Relaxed structures from a DFT study of In on Ga's site at the Ga core of the 30° Shockley partial in GaP (F-43m)

They can include metastable forms and reference structures, such as a clean host or a free molecule. Learned potentials proposed many of the starting structures, and made any amorphous part.

The defect in the dipole's cell (Ga287InP288, charge +2), relaxed in r2SCAN:
576
Lattice="20.6184 -18.908 0.9328 19.5518 18.908 -0.8187 0 0 15.4207" pbc="T T T"
P 12.015 9.035 -0.336
Ga 27.618 9.833 -0.277
P 16.534 5.893 -0.169
Ga 25.431 6.683 -0.181
P 18.738 9.032 -0.156
P 25.408 9.035 -0.196
Ga 14.26 9.812 -0.222
P 14.286 12.181 -0.203
P 21.066 2.741 -0.053
Ga 16.598 3.537 -0.102
Ga 23.275 3.533 -0.069
P 23.22 5.889 -0.134
Ga 18.763 6.673 -0.137
Ga 20.964 9.815 -0.148
P 20.967 12.174 -0.122
Ga 16.529 12.962 -0.133
Ga 23.188 12.959 -0.147
P 16.591 15.327 -0.059
P 23.21 15.318 -0.08
Ga 18.835 16.13 -0.031
P 12.473 -0.443 0.144
P 18.967 -0.401 0.073
Ga 14.629 0.395 0.059
Ga 21.179 0.384 0.061
Ga 19.102 -2.757 0.181
Ga 12.494 -2.808 0.278
Ga 25.805 -2.77 0.264
P 28.162 -6.69 0.405
Ga 10.315 -6.056 0.449
P 30.418 -3.481 0.428
Ga 30.402 -5.873 0.501
P 10.346 -3.743 0.455
P 8.069 -6.736 0.567
Ga 5.863 -2.79 0.683
Ga 32.69 -2.715 0.807
P 5.906 -0.414 0.817
Ga 3.759 0.423 0.918
P 39.641 -0.408 1.042
Ga 37.445 0.402 1.097
P 4.06 2.77 1.149
P 32.843 -0.35 1.155
Ga 6.331 3.537 1.218
P 6.385 5.899 1.321
Ga 33.165 3.621 1.428
P 33.203 5.963 1.469
Ga 8.64 6.65 1.506
P 9.213 -0.603 1.614
P 10.987 2.693 1.628
P 30.951 2.903 1.619
Ga 28.739 6.767 1.639
P 28.737 9.101 1.641
Ga 10.894 9.842 1.568
Ga 13.214 3.525 1.739
P 13.162 5.886 1.664
P 26.551 5.913 1.74
Ga 15.4 6.671 1.743
P 15.386 9.033 1.717
Ga 24.296 9.816 1.741
Ga 26.593 3.555 1.811
P 19.883 5.888 1.8
Ga 22.103 6.673 1.794
P 22.077 9.03 1.776
Ga 17.621 9.816 1.769
P 17.637 12.178 1.796
P 24.293 12.171 1.764
Ga 19.868 12.966 1.816
P 28.874 -0.398 1.943
P 17.725 2.745 1.85
P 24.395 2.747 1.864
Ga 19.945 3.53 1.864
P 19.919 15.328 1.889
Ga 22.146 16.129 1.876
P 15.654 -0.4 2.04
P 22.299 -0.41 2.005
Ga 11.305 0.371 1.997
Ga 17.865 0.391 2.004
Ga 24.493 0.39 1.995
P 18.015 -16.14 2.104
Ga 20.242 -15.341 2.077
P 20.228 -3.547 2.118
Ga 15.78 -2.757 2.138
Ga 22.448 -2.766 2.129
P 20.299 -12.982 2.158
Ga 15.87 -12.171 2.214
Ga 22.532 -12.199 2.173
P 15.869 -9.82 2.241
P 22.55 -9.838 2.204
Ga 18.092 -9.041 2.202
P 18.066 -6.685 2.189
P 24.774 -6.698 2.23
Ga 20.288 -5.905 2.179
P 13.574 -3.558 2.224
P 26.965 -3.549 2.223
Ga 30.926 0.639 2.228
Ga 24.785 -9.062 2.252
Ga 13.614 -5.914 2.263
Ga 27.008 -5.914 2.304
Ga 9.189 -2.889 2.306
Ga 29.19 -2.729 2.271
P 29.279 -9.876 2.401
Ga 11.417 -9.06 2.372
P 11.405 -6.715 2.398
P 31.533 -6.682 2.457
Ga 6.955 -5.959 2.509
Ga 33.784 -5.922 2.643
P 6.973 -3.609 2.558
Ga 7.212 0.388 2.627
P 33.838 -3.552 2.712
Ga 36.106 -2.781 2.806
P 2.736 -0.411 2.85
Ga 0.543 0.404 2.898
P 36.33 -0.418 2.995
Ga 34.144 0.379 3.064
P 7.5 2.706 3.133
P 34.252 2.762 3.302
Ga 32.097 6.737 3.417
Ga 9.78 3.438 3.481
P 9.775 5.828 3.464
P 29.859 6.031 3.546
P 12.016 9.034 3.519
Ga 29.878 3.712 3.56
Ga 12.013 6.653 3.567
Ga 14.258 9.816 3.631
Ga 27.624 9.851 3.586
P 14.28 12.187 3.647
P 14.351 2.739 3.709
P 27.727 2.764 3.721
P 16.528 5.886 3.687
P 23.225 5.894 3.723
Ga 18.759 6.671 3.72
Ga 25.436 6.692 3.672
P 18.739 9.032 3.7
P 25.413 9.046 3.66
Ga 20.967 9.818 3.707
P 20.978 12.18 3.733
Ga 16.523 12.963 3.723
Ga 23.203 12.97 3.708
P 21.073 2.744 3.804
Ga 16.587 3.527 3.757
Ga 23.281 3.537 3.785
P 16.579 15.327 3.8
P 23.255 15.334 3.774
Ga 18.82 16.127 3.827
P 19.002 -0.403 3.93
P 25.609 -0.408 3.94
Ga 14.476 0.39 3.938
Ga 21.203 0.388 3.924
Ga 27.797 0.385 3.884
P 21.337 -16.138 3.997
Ga 16.913 -15.337 4.046
Ga 23.577 -15.342 4.015
Ga 19.114 -2.759 4.038
P 12.232 -0.418 4.042
P 16.966 -12.977 4.122
P 23.643 -12.982 4.103
Ga 19.191 -12.19 4.093
P 19.201 -9.83 4.126
Ga 21.43 -9.049 4.128
P 21.411 -6.689 4.114
Ga 16.955 -5.903 4.119
Ga 23.641 -5.914 4.143
P 23.585 -3.553 4.076
P 16.902 -3.547 4.063
Ga 12.441 -2.77 4.138
Ga 25.809 -2.762 4.115
Ga 25.887 -12.206 4.171
P 25.916 -9.838 4.192
Ga 14.762 -9.042 4.18
P 14.739 -6.691 4.174
P 12.548 -9.834 4.263
Ga 28.16 -9.058 4.301
P 28.171 -6.677 4.254
Ga 10.259 -5.893 4.314
Ga 30.409 -5.85 4.344
P 10.221 -3.506 4.326
P 30.439 -3.454 4.256
P 8.058 -6.708 4.429
Ga 5.934 -2.791 4.534
Ga 32.731 -2.748 4.643
P 6.185 -0.424 4.629
Ga 3.94 0.396 4.743
Ga 31.015 0.63 4.732
P 39.589 -0.411 4.909
P 33.067 -0.415 5.009
Ga 37.401 0.404 4.957
P 4.09 2.758 4.995
Ga 6.349 3.527 5.058
Ga 33.196 3.63 5.25
P 6.395 5.894 5.164
P 33.215 5.97 5.32
P 31.001 2.877 5.425
Ga 8.645 6.653 5.353
Ga 10.894 9.846 5.419
P 10.944 2.669 5.508
P 13.15 5.87 5.524
Ga 28.747 6.752 5.491
P 28.741 9.09 5.498
Ga 13.194 3.502 5.603
Ga 26.599 3.556 5.629
P 26.554 5.913 5.592
Ga 15.392 6.663 5.598
Ga 22.102 6.674 5.647
P 15.382 9.028 5.569
P 22.075 9.03 5.632
Ga 17.619 9.813 5.623
Ga 24.293 9.813 5.597
P 17.637 12.177 5.648
P 24.286 12.166 5.626
P 17.728 2.746 5.703
P 24.402 2.748 5.719
Ga 19.946 3.532 5.717
P 19.883 5.889 5.655
Ga 19.869 12.967 5.667
P 19.922 15.33 5.736
Ga 22.151 16.135 5.717
P 15.671 -0.405 5.838
P 29.087 -0.341 5.78
Ga 17.873 0.392 5.827
Ga 20.236 -15.337 5.932
P 22.317 -0.405 5.873
Ga 24.52 0.392 5.855
P 18.007 -16.138 5.955
P 20.297 -12.978 6.013
Ga 22.529 -12.189 6.028
P 18.069 -6.681 6.05
Ga 20.292 -5.902 6.037
P 13.576 -3.564 6.045
P 20.235 -3.544 5.98
Ga 15.78 -2.762 5.977
Ga 22.456 -2.763 5.986
Ga 11.176 0.362 6.046
Ga 15.879 -12.166 6.064
P 15.873 -9.815 6.1
P 22.553 -9.829 6.059
Ga 24.79 -9.051 6.108
Ga 18.096 -9.037 6.059
P 24.786 -6.685 6.084
Ga 13.617 -5.92 6.102
P 26.997 -3.526 6.068
Ga 29.229 -2.691 6.102
Ga 11.418 -9.066 6.189
P 11.407 -6.723 6.188
Ga 27.024 -5.897 6.154
P 29.281 -9.873 6.251
P 31.532 -6.676 6.305
Ga 6.947 -5.966 6.381
Ga 9.157 -2.886 6.375
Ga 33.785 -5.933 6.503
P 6.948 -3.622 6.455
P 33.841 -3.564 6.576
P 2.762 -0.402 6.643
Ga 36.104 -2.778 6.67
Ga 0.561 0.405 6.71
Ga 7.082 0.407 6.681
P 36.315 -0.412 6.885
Ga 34.144 0.437 6.923
P 7.462 2.735 7.01
P 9.156 -0.596 7.062
P 34.262 2.793 7.153
Ga 9.757 3.459 7.35
P 9.766 5.841 7.321
Ga 32.098 6.752 7.261
Ga 29.881 3.636 7.352
P 29.88 5.977 7.389
Ga 12.009 6.657 7.422
P 12.015 9.037 7.372
Ga 27.617 9.834 7.438
P 16.532 5.895 7.541
Ga 25.431 6.682 7.523
P 25.408 9.035 7.515
Ga 14.26 9.811 7.486
P 14.287 12.179 7.502
P 14.373 2.74 7.562
P 27.719 2.785 7.569
Ga 16.596 3.539 7.608
Ga 23.278 3.535 7.634
P 23.22 5.891 7.577
Ga 18.761 6.675 7.574
P 18.737 9.033 7.556
Ga 20.963 9.816 7.562
P 20.966 12.175 7.59
Ga 16.529 12.963 7.578
Ga 23.187 12.96 7.565
P 23.21 15.319 7.633
Ga 27.896 0.439 7.667
P 21.068 2.742 7.658
P 16.591 15.329 7.654
Ga 18.837 16.13 7.682
P 21.342 -16.138 7.844
P 18.97 -0.399 7.787
P 25.698 -0.398 7.78
Ga 14.626 0.395 7.77
Ga 21.182 0.386 7.775
Ga 16.932 -15.329 7.903
Ga 23.584 -15.344 7.859
P 23.646 -12.984 7.949
Ga 19.197 -12.185 7.95
P 16.887 -3.541 7.919
P 23.606 -3.542 7.93
Ga 19.103 -2.756 7.892
P 12.471 -0.443 7.854
P 16.972 -12.971 7.978
Ga 25.892 -12.215 8.019
P 19.208 -9.826 7.981
P 25.917 -9.844 8.045
Ga 14.754 -9.037 8.034
Ga 21.437 -9.044 7.984
P 14.726 -6.683 8.031
P 21.421 -6.684 7.969
Ga 16.946 -5.898 7.974
Ga 23.653 -5.905 7.996
Ga 12.493 -2.808 7.989
Ga 25.838 -2.758 7.961
P 12.53 -9.809 8.117
P 28.168 -6.68 8.109
P 30.424 -3.468 8.11
Ga 28.16 -9.064 8.154
Ga 10.315 -6.055 8.16
Ga 30.407 -5.867 8.2
P 10.345 -3.743 8.166
P 8.069 -6.736 8.282
Ga 5.862 -2.788 8.396
Ga 32.698 -2.782 8.489
P 5.906 -0.413 8.53
Ga 3.758 0.423 8.632
P 32.964 -0.405 8.804
P 39.643 -0.408 8.759
Ga 37.45 0.405 8.806
P 4.059 2.77 8.86
Ga 6.331 3.537 8.928
P 6.385 5.899 9.031
Ga 33.223 3.646 9.104
Ga 30.983 0.644 9.226
P 33.212 5.979 9.169
Ga 8.64 6.65 9.215
P 9.213 -0.603 9.326
P 10.986 2.693 9.338
P 30.995 2.925 9.308
Ga 28.754 6.74 9.327
P 28.745 9.08 9.346
Ga 10.893 9.84 9.276
Ga 13.213 3.526 9.449
P 13.161 5.887 9.374
P 26.557 5.913 9.446
P 15.385 9.035 9.428
Ga 26.592 3.56 9.492
P 19.882 5.889 9.51
Ga 15.399 6.672 9.454
Ga 22.101 6.674 9.502
P 22.076 9.031 9.487
Ga 17.62 9.816 9.48
Ga 24.295 9.815 9.45
P 17.635 12.18 9.508
P 24.292 12.171 9.475
Ga 19.867 12.966 9.527
P 17.723 2.746 9.56
P 24.401 2.747 9.567
Ga 19.943 3.532 9.572
P 19.917 15.329 9.602
Ga 22.146 16.129 9.588
P 15.651 -0.4 9.75
P 22.331 -0.405 9.704
P 28.996 -0.389 9.705
Ga 11.304 0.371 9.708
Ga 17.86 0.392 9.711
Ga 24.537 0.392 9.677
P 18.018 -16.136 9.813
Ga 20.247 -15.338 9.788
P 20.237 -3.543 9.826
Ga 15.778 -2.757 9.847
Ga 22.459 -2.763 9.834
P 20.302 -12.979 9.868
Ga 15.884 -12.164 9.918
Ga 22.536 -12.195 9.883
P 15.873 -9.815 9.949
P 22.555 -9.833 9.914
Ga 18.096 -9.036 9.91
P 18.07 -6.681 9.898
P 24.785 -6.689 9.94
Ga 20.294 -5.901 9.887
P 13.573 -3.56 9.933
P 26.994 -3.534 9.931
Ga 24.791 -9.056 9.962
Ga 13.613 -5.917 9.972
Ga 27.023 -5.908 10.013
Ga 9.189 -2.889 10.017
Ga 29.24 -2.758 9.991
P 29.278 -9.875 10.109
Ga 11.419 -9.065 10.077
P 11.404 -6.72 10.107
P 31.53 -6.682 10.163
Ga 6.954 -5.957 10.221
P 6.973 -3.608 10.27
Ga 7.213 0.389 10.338
Ga 33.785 -5.941 10.352
P 33.837 -3.57 10.417
Ga 36.1 -2.782 10.516
P 2.733 -0.41 10.564
Ga 0.54 0.405 10.614
P 36.3 -0.408 10.7
Ga 34.135 0.454 10.751
P 7.5 2.706 10.844
P 34.254 2.805 11.016
Ga 32.107 6.733 11.125
Ga 9.78 3.438 11.191
P 9.774 5.828 11.174
P 29.871 6.001 11.244
P 12.014 9.034 11.23
Ga 29.84 3.676 11.254
Ga 12.013 6.653 11.278
Ga 14.257 9.816 11.344
Ga 27.627 9.843 11.287
P 14.351 2.739 11.419
P 27.698 2.781 11.436
P 16.527 5.887 11.397
P 23.225 5.893 11.429
Ga 18.758 6.671 11.43
Ga 25.436 6.691 11.378
P 18.739 9.032 11.41
P 25.414 9.044 11.368
Ga 20.966 9.818 11.417
P 14.276 12.188 11.364
P 20.978 12.18 11.444
Ga 16.52 12.965 11.434
Ga 23.203 12.97 11.418
P 21.072 2.744 11.508
Ga 16.587 3.527 11.467
Ga 23.279 3.538 11.487
P 16.572 15.332 11.512
P 23.256 15.334 11.485
Ga 18.815 16.128 11.539
P 19.004 -0.403 11.63
P 25.632 -0.413 11.636
Ga 14.475 0.39 11.647
Ga 21.206 0.388 11.616
Ga 27.802 0.435 11.589
P 21.336 -16.138 11.71
Ga 23.577 -15.342 11.727
Ga 19.115 -2.759 11.744
Ga 16.934 -15.326 11.758
P 16.969 -12.968 11.834
P 23.642 -12.983 11.814
Ga 19.197 -12.186 11.803
P 19.203 -9.826 11.836
Ga 21.433 -9.048 11.838
P 21.413 -6.687 11.823
Ga 16.956 -5.903 11.828
P 23.592 -3.551 11.784
P 16.902 -3.547 11.771
Ga 12.44 -2.771 11.848
Ga 25.821 -2.774 11.823
P 12.232 -0.419 11.752
Ga 25.886 -12.208 11.881
P 25.914 -9.841 11.903
Ga 14.763 -9.044 11.89
P 14.739 -6.693 11.884
Ga 23.644 -5.914 11.852
P 12.546 -9.839 11.972
Ga 28.158 -9.066 12.011
P 28.166 -6.685 11.969
Ga 10.259 -5.897 12.023
P 10.221 -3.509 12.035
P 30.431 -3.477 11.993
P 8.06 -6.715 12.135
Ga 30.408 -5.878 12.064
Ga 5.935 -2.79 12.244
P 6.186 -0.424 12.34
Ga 32.727 -2.807 12.354
Ga 3.941 0.395 12.454
P 39.568 -0.408 12.619
P 33.102 -0.462 12.663
Ga 37.374 0.408 12.675
P 4.091 2.757 12.706
Ga 6.349 3.526 12.769
P 6.394 5.892 12.875
Ga 33.23 3.67 12.988
P 33.222 5.999 13.041
Ga 8.644 6.65 13.064
Ga 10.893 9.84 13.133
In 30.979 0.608 13.245
P 10.944 2.669 13.218
P 30.984 3.057 13.191
P 13.15 5.87 13.234
Ga 28.748 6.743 13.198
P 28.742 9.082 13.198
Ga 13.194 3.502 13.314
P 26.55 5.916 13.302
Ga 15.392 6.663 13.309
P 15.382 9.028 13.281
P 22.076 9.028 13.341
Ga 17.618 9.813 13.333
Ga 24.294 9.811 13.306
P 24.288 12.165 13.335
P 17.729 2.745 13.411
P 24.388 2.746 13.424
Ga 19.948 3.531 13.425
Ga 26.577 3.565 13.368
P 19.884 5.887 13.364
Ga 22.104 6.672 13.357
P 17.637 12.177 13.357
Ga 19.869 12.966 13.377
P 19.922 15.33 13.445
Ga 22.151 16.135 13.426
P 15.673 -0.406 13.546
Ga 17.876 0.391 13.532
Ga 24.498 0.39 13.549
Ga 20.233 -15.339 13.646
P 28.819 -0.468 13.583
P 22.302 -0.409 13.566
P 18 -16.137 13.674
P 20.293 -12.981 13.725
Ga 22.526 -12.195 13.74
Ga 20.292 -5.903 13.746
P 20.231 -3.545 13.687
Ga 15.781 -2.762 13.686
Ga 22.452 -2.766 13.693
Ga 15.891 -12.153 13.781
P 15.876 -9.806 13.812
P 22.546 -9.836 13.77
Ga 24.782 -9.065 13.82
Ga 18.098 -9.033 13.77
P 18.068 -6.679 13.759
P 24.77 -6.703 13.797
Ga 13.617 -5.921 13.812
P 13.576 -3.565 13.755
P 26.958 -3.57 13.792
Ga 11.178 0.362 13.757
Ga 11.418 -9.071 13.9
P 11.407 -6.726 13.898
Ga 27.004 -5.933 13.873
Ga 29.196 -2.804 13.864
P 29.279 -9.877 13.963
P 31.529 -6.685 14.026
Ga 6.949 -5.969 14.087
Ga 9.158 -2.887 14.085
Ga 33.78 -5.932 14.224
P 6.95 -3.624 14.163
P 33.825 -3.56 14.311
Ga 36.09 -2.782 14.385
P 2.758 -0.402 14.35
Ga 0.556 0.404 14.416
Ga 7.084 0.407 14.391
P 36.279 -0.412 14.602
Ga 34.099 0.427 14.712
P 7.463 2.734 14.721
P 9.157 -0.597 14.771
P 34.244 2.791 14.887
P 9.766 5.841 15.032
Ga 32.091 6.754 14.993
Ga 9.758 3.458 15.06
P 29.858 6.015 15.121
Ga 12.01 6.656 15.134
Ga 29.838 3.686 15.17
P 14.374 2.739 15.272
P 27.69 2.778 15.287
P 25.587 -0.413 15.498
Ga 27.752 0.425 15.473
P 21.341 -16.14 15.555
Ga 16.919 -15.332 15.623
Ga 23.584 -15.346 15.57
P 23.582 -3.556 15.641
P 16.886 -3.541 15.629
P 16.966 -12.974 15.694
P 23.644 -12.987 15.66
Ga 19.192 -12.19 15.663
Ga 25.89 -12.219 15.73
P 19.202 -9.831 15.692
Ga 21.43 -9.051 15.696
Ga 14.753 -9.035 15.749
P 14.725 -6.682 15.743
P 21.411 -6.692 15.68
Ga 16.945 -5.899 15.685
Ga 23.639 -5.917 15.71
P 12.528 -9.806 15.832
P 25.914 -9.85 15.757
Ga 28.157 -9.071 15.868
